Calculated properties

Hf3Ge2 in P4/mbm, Ir substituting for Ge, 1 in 12 by PBEsol → substitutional energy 0.7 eV
Mg4La6BC in C2/m by PBEsol → average distance between C and its 6 nearest neighbours 2.572 Å, average distance between B and its 6 nearest neighbours 2.694 Å
Nb5Mo4 in P-3m1, (10-10)-oriented surface, d_slab = 7.8 Å by BEEF-vdW (remark: doubtful: it includes the strain energy of another functional's geometry) → γ_surf 2.9 J m-2
Ni5In3Sn2 in Cmcm, (110)-oriented surface, d_slab = 7.9 Å by HISS (remark: doubtful: it includes the strain energy of another functional's geometry) → γ_surf 1.5 J m-2
CoNiAs in F-43m by PBEsol → density of states within about 0.2 eV of the Fermi energy 0.781 states/eV per atom, mean Fermi speed 3.146 10⁵ m/s, Hill shear modulus 42.57 GPa, Hill-averaged Young's modulus 118.8 GPa, C11 212.9 GPa, C12 178.6 GPa
Sn3Ge3Se5Te in Cm, substitutional Sb impurity at the Ge site (Sb_Ge) (next to 5 Se and 1 Te), x_Sb = 16.7% by HSE06 → computed largest spacing between adjacent energy levels near the Fermi level 0.220 eV, computed energy gap between occupied and unoccupied states 0.000 eV
Ag5F6 in C2/m, (010)-oriented surface, d_slab = 14.6 Å by r2SCAN → work function 5.7 eV
Mg9LaY2 in C2/m, neutral vacancy on the Mg sublattice (V_Mg) (site 2 of 3), 36-atom supercell, elemental reference states by PET-OMat-S (machine-learned potential) → ΔEf 0.8 eV
Ni7AgB4 in Immm, pair in the close arrangement by r²SCAN+SOC → density of states within about 0.4 eV of the Fermi energy 0.557 states/eV per atom
BaCuCoF6 in C2, neutral Cu self-interstitial (Cu_i), 27 atoms per supercell by r²SCAN+rVV10 → total magnetization of the cell 11 μ_B, largest local magnetic moment (spin contribution) 2.690 μ_B
Al6PAs5 in Cm by PET-OMAD-S (machine-learned potential) → lowest zone-center optical phonon frequency (negative if imaginary) 69.04 1/cm
Ca2Mg5As3N2 in I4/mmm, substitutional Si impurity at the As site (Si_As) (12-fold site), substitution level 1/12 by PBEsol → density of states within about 0.4 eV of the Fermi energy 0.417 states/eV per atom
Zr4TaC4 in I4/m, (100)-oriented surface, d_slab = 3.6 Å by PBEsol → density of states within about 0.2 eV of the Fermi energy 0.963 states/eV per atom
LaZrCu in Cmcm, (001)-oriented surface, d_slab = 7.4 Å by HSE06 → work function 3.4 eV
TiNb7Al4C4 in P3m1 by HSE06 → density of states within about 0.4 eV of the Fermi energy 0.305 states/eV per atom
In4GaAs5 in I-4, (100)-oriented surface, d_slab = 9.5 Å by r2SCAN → E_vac − E_CBM 3.8 eV
Nb2CoSi2 in C2/m, (010)-oriented surface, d_slab = 5.5 Å by r²SCAN+rVV10 → computed Eg 0.0 eV
MgGa2 in I4/mmm, (110)-oriented surface, d_slab = 4.3 Å by PBEsol → work function 4.2 eV
Ba2PtInO6 in Fm-3m, substitutional P impurity at the O site (P_O), substitution level 1/24 by HSE06 (remark: doubtful: it includes the strain energy of another functional's geometry) → substitutional energy 4.1 eV
Hf2PtS3Se3, neutral S vacancy (site 1 of 3) in a sheet, 27-atom cell by HISS+SOC → computed largest spacing between adjacent energy levels near the Fermi level 0.933 eV, computed energy gap between occupied and unoccupied states 0.933 eV
wolframite indium orthoniobate by HSE06 → computed largest spacing between adjacent energy levels near the Fermi level 4.866 eV, computed energy gap between occupied and unoccupied states 4.866 eV
LaIrAl2 in Cmcm, (001) surface, 3.7 Å film by r2SCAN → work function 3.6 eV
Ca4S3 in R-3m, (10-11)-oriented surface, d_slab = 6.8 Å by PET-OMat-S (machine-learned potential) → γ_surf 0.8 J m-2
Co2S25 in P1, pair arrangement: intermediate by PBEsol+DMFT → largest lasting magnetic moment of any d shell in the paramagnetic regime 0.264 μ_B, max. d-shell μ_inst 1.353 μ_B